Formula	Case	Theory	Remark	Result
Cl-terminated Si(110)	neutral As atom on Si's site, lateral cell area of 1.25 nm²	HSE06-D3(BJ)//r²SCAN+rVV10	r2SCAN+rVV10 missed its lab check; includes the strain of a crowded layer; its electronic state is in doubt	total-energy difference E_surface layer − E_6th layer 0.47 eV; 6th-to-2nd-layer segregation energy, negative when segregation is favoured 0.09 eV; ΔE_seg from layer 6 to layer 3, negative when the atom prefers layer 3 0.06 eV; segregation energy from layer 6 to layer 4, negative if favorable 0.00 eV; segregation energy from the sixth atomic layer to the top atomic layer, with that site's Cl gone to the gas as ½ Cl2 (negative if favourable) 0.21 eV
bare GaN(101̄0) with an in-plane strain of +3.0%	neutral Al atom on Ga's site, lateral cell area of 1.40 nm²	r²SCAN+rVV10	this method missed its lab check	total-energy difference E_surface layer − E_6th layer 0.33 eV; 6th-to-2nd-layer segregation energy, negative when segregation is favoured -0.11 eV; ΔE_seg from layer 6 to layer 3, negative when the atom prefers layer 3 0.07 eV; segregation energy from layer 6 to layer 4, negative if favorable 0.00 eV